Calculated properties

Within HSE06-D3//r2SCAN+rVV10, toluene adsorbed on hydroxylated α-Al2O3(0001), with 15.3 bridging OH per nm² (coverage 0.73 per nm², intact) (remark: not checked against measurements) is found to have an adsorption energy, negative when adsorption is favourable of -0.72 eV. Within r2SCAN+rVV10, adsorbed SF6 on bare Ti(0001) (not dissociated, surface concentration 0.84E14 cm-2) (remark: this method missed its lab check; the slab's magnetism is unchecked; the slab's magnetism is probably much exaggerated; at best metastable, as a reacted form is lower in r2SCAN+rVV10) is found to have an adsorption energy, negative when adsorption is favourable of -0.21 eV. HfF4 on a Si(100)-(2×1) slab whose dimer atoms each carry one Cl (not dissociated, surface concentration 0.85E14 cm-2) was studied in ωB97M-V//r2SCAN+rVV10 (remark: not checked against measurements; at best metastable, as a reacted form is lower in r2SCAN+rVV10), where its adsorption energy, negative when adsorption is favourable equals -0.65 eV. CH3CH2CH3 on the Si-terminated (10-12) surface of TaSi2 was studied in optB88-vdW//rev-vdW-DF2 (remark: the same calculation in rev-vdW-DF2 missed its lab check), where its surface binding energy of the adsorbate, Eb (negative if bound) equals -0.40 eV and its ΔE_form (ref. CH4(g) and H2(g)) equals 0.94 eV. HBr on m-HfO2(-111) bearing 2.3 singly coordinated OH, 2.3 bridging OH and 2.3 molecular H2O per nm² (not dissociated, surface concentration 0.76E14 cm-2) was studied in rev-vdW-DF2//r2SCAN+rVV10 (remark: not checked against measurements; at best metastable, as a reacted form is lower in r2SCAN+rVV10), where its adsorption energy, negative when adsorption is favourable equals -0.34 eV. trisilylamine adsorbed on bare NiSi(010), in the setting Pnma, whose b is the shortest axis (not dissociated, surface concentration 0.89E14 cm-2) was studied in rev-vdW-DF2 (remark: not checked against measurements; may include a relaxation of the slab itself; partly dissociated, with a bond stretched by over 18%; the thin slab distorts; the surface is metastable, as it has a lower form; at best metastable, as a reacted form is lower in r2SCAN+rVV10), where its adsorption energy, negative when adsorption is favourable equals -1.70 eV. Within RPBE, Cl adatom on clean Pt(111) (surface concentration 0.94E14 cm-2) (remark: the same calculation in r2SCAN+rVV10 missed its lab check) is found to have an adsorption energy, negative when adsorption is favourable of -2.30 eV and an adsorption energy with respect to 1/2 Cl2(g) of -1.01 eV. Within vdW-DF2, O2 adsorbed on TiN(111), with a full layer of O in the places of the next N (coverage 1.08 per nm², intact) (remark: not checked against measurements; an idealized termination; at best metastable, as a reacted form is lower in r2SCAN+rVV10; a bond of the surface opens) is found to have an adsorption energy, negative when adsorption is favourable of -3.04 eV. CO2 adsorbed on α-quartz SiO2(0001) with 9.7 geminal silanols per nm² (coverage 0.70 per nm², intact) was studied in HSE06-D3//r2SCAN+rVV10 (remark: the same calculation in r2SCAN+rVV10 missed its lab check), where its adsorption energy, negative when adsorption is favourable equals -0.20 eV. O3 on GaN(0001) where each top Ga atom carries either NH2 (three in four) or NH3 (one in four) (not dissociated, surface concentration 0.95E14 cm-2) was studied in r2SCAN+rVV10 (remark: not checked against measurements; the slab has an unscreened polarization field; at best metastable, as a reacted form is lower in r2SCAN+rVV10), where its adsorption energy, negative when adsorption is favourable equals -0.48 eV. HfCp2Me2 adsorbed on bare α-MoO3(010) (not dissociated, surface concentration 0.77E14 cm-2) was studied in r2SCAN+rVV10 (remark: not checked against measurements; partly dissociated, with a bond stretched by over 18%; the gap nearly closes, so it's sensitive to the cell and method; at best metastable, as a reacted form is lower in r2SCAN+rVV10), where its adsorption energy, negative when adsorption is favourable equals -1.50 eV. Within optB88-vdW//rev-vdW-DF2, MoO2Cl on Mo(321) (remark: the same calculation in rev-vdW-DF2 missed its lab check) is found to have a surface binding energy of the adsorbate, Eb (negative if bound) of -6.60 eV and a formation energy relative to Mo(s), HCl(g), H2O(g) and H2(g) of -5.14 eV. Within r2SCAN+rVV10, NH adsorbed on β-Si3N4(0001) with 6.0 NH2 and 6.0 NH per nm² (not dissociated, surface concentration 0.67E14 cm-2) (remark: not checked against measurements; at best metastable, as a reacted form is lower in r2SCAN+rVV10) is found to have an adsorption energy, negative when adsorption is favourable of -1.22 eV. adsorbed HBr on bare Ru(0001) (not dissociated, surface concentration 0.99E14 cm-2) was studied in vdW-DF2 (remark: the same calculation in r2SCAN+rVV10 missed its lab check; at best metastable, as a reacted form is lower in r2SCAN+rVV10), where its adsorption energy, negative when adsorption is favourable equals -0.26 eV. Within rev-vdW-DF2, SiH3CH3 adsorbed on the Si-terminated TiSi(210) surface (b < c < a) (remark: this method missed its lab check) is found to have a surface binding energy of the adsorbate, Eb (negative if bound) of -1.17 eV and a formation energy relative to CH4(g), SiH4(g) and H2(g) of -0.93 eV. the RuO4 molecule adsorbed on an amorphous Si2N2O surface bearing 1.7 NH2, 3.4 OH and 3.4 NH per square nanometer (not dissociated, surface concentration 0.85E14 cm-2) was studied in rev-vdW-DF2//r2SCAN+rVV10 (remark: not checked against measurements; the gap nearly closes, so it's sensitive to the cell and method; one small patch, and a learned potential made the glass; the surface is metastable, as it has a lower form; at best metastable, as a reacted form is lower in r2SCAN+rVV10), where its adsorption energy, negative when adsorption is favourable equals -0.41 eV. Within optB88-vdW//rev-vdW-DF2, H2O adsorbed on IrAl(110) exposing both Al and Ir atoms (remark: the same calculation in rev-vdW-DF2 missed its lab check) is found to have a surface binding energy of the adsorbate, Eb (negative if bound) of -0.62 eV. Within RPA@PBEsol//r2SCAN+rVV10, HfCl4 adsorbed on freestanding graphene (not dissociated, surface concentration 0.77E14 cm-2) (remark: not checked against measurements) is found to have an adsorption energy, negative when adsorption is favourable of -0.42 eV. SiH(NMe2)3 adsorbed on hydroxylated bixbyite Y2O3(111), with 3.1 bridging OH per nm² (not dissociated, surface concentration 0.52E14 cm-2) was studied in HSE06-D3//r2SCAN+rVV10 (remark: not checked against measurements), where its adsorption energy, negative when adsorption is favourable equals -1.51 eV. atomic Cl adsorbed on Si-terminated tetragonal MoSi2(112) precovered with 3.2 CH per nm² (1.24 nm² cell) was studied in r2SCAN+rVV10//rev-vdW-DF2 (remark: the same calculation in rev-vdW-DF2 missed its lab check on clean surfaces), where its surface binding energy of the adsorbate, Eb (negative if bound) equals -4.10 eV and its shift in adsorption energy vs. the clean surface (positive if weaker) equals -0.23 eV. Within r2SCAN+rVV10, EtSH adsorbed on bare bixbyite In2O3(111) (coverage 0.56 per nm², intact) (remark: not checked against measurements; at best metastable, as a reacted form is lower in r2SCAN+rVV10) is found to have an adsorption energy, negative when adsorption is favourable of -1.06 eV. Within HSE06-D3//r2SCAN+rVV10, NF3/Ge(100)-p(2×2), clean surface with buckled dimers (not dissociated, surface concentration 0.78E14 cm-2) (remark: the same calculation in r2SCAN+rVV10 missed its lab check; at best metastable, as a reacted form is lower in r2SCAN+rVV10) is found to have an adsorption energy, negative when adsorption is favourable of -0.19 eV. Within r2SCAN+rVV10//rev-vdW-DF2, AlH3(N(CH3)3) on Ir(111) (remark: the same calculation in rev-vdW-DF2 missed its lab check) is found to have a surface binding energy of the adsorbate, Eb (negative if bound) of -5.29 eV and a formation energy relative to Al(s), CH4(g), NH3(g) and H2(g) of -2.36 eV. atomic H adsorbed on bare RuAl(110) (coverage 1.00 per nm²) was studied in rev-vdW-DF2 (remark: the same calculation in r2SCAN+rVV10 missed its lab check), where its adsorption energy, negative when adsorption is favourable equals -3.08 eV and its adsorption energy with respect to 1/2 H2(g) equals -0.65 eV. Within r2SCAN+rVV10, adsorbed InCl3 on bare Cu(111) (not dissociated, surface concentration 1.14E14 cm-2) (remark: this method missed its lab check; counts from the monomer, though the vapour can be largely dimers; at best metastable, as a reacted form is lower in r2SCAN+rVV10) is found to have an adsorption energy, negative when adsorption is favourable of -2.32 eV. Within r2SCAN+rVV10, H2O2 on a fluorinated β-Ga2O3(010) slab with 2.9 terminal and 8.7 bridging F per square nanometre (not dissociated, surface concentration 0.73E14 cm-2) (remark: not checked against measurements; the surface is metastable, as it has a lower form; a bond of the surface opens) is found to have an adsorption energy, negative when adsorption is favourable of -1.61 eV. Within r2SCAN+rVV10//rev-vdW-DF2, CH3Cl on Rh(111) (remark: the same calculation in rev-vdW-DF2 missed its lab check; the slab's lower magnetic state isn't used) is found to have a surface binding energy of the adsorbate, Eb (negative if bound) of -0.76 eV and a formation energy relative to CH4(g), HCl(g) and H2(g) of 0.18 eV. Within rev-vdW-DF2//r2SCAN+rVV10, the HCHO/anatase TiO2(101) adsorption system with a bare substrate (not dissociated, surface concentration 0.86E14 cm-2) is found to have an adsorption energy, negative when adsorption is favourable of -0.87 eV. HNEtMe adsorbed on bare CoSi2(111), ending in a Si-Co-Si trilayer (not dissociated, surface concentration 0.91E14 cm-2) was studied in rev-vdW-DF2 (remark: not checked against measurements), where its adsorption energy, negative when adsorption is favourable equals -1.36 eV. Within rev-vdW-DF2, W(NtBu)2(NMe2)2 adsorbed on bare Co(0001) (not dissociated, surface concentration 0.68E14 cm-2) (remark: the same calculation in r2SCAN+rVV10 missed its lab check) is found to have an adsorption energy, negative when adsorption is favourable of -2.11 eV. ZnCl2-adsorbed hydroxylated wurtzite ZnO(0001) slab with 5.6 bridging OH/nm² (not dissociated, surface concentration 0.92E14 cm-2) was studied in ωB97M-V//r2SCAN+rVV10 (remark: not checked against measurements; the slab has an unscreened polarization field; a bond of the surface opens), where its adsorption energy, negative when adsorption is favourable equals -2.77 eV. adsorbed NH on bare W(110) (not dissociated, surface concentration 0.88E14 cm-2) was studied in RPBE (remark: the same calculation in r2SCAN+rVV10 missed its lab check), where its adsorption energy, negative when adsorption is favourable equals -5.55 eV.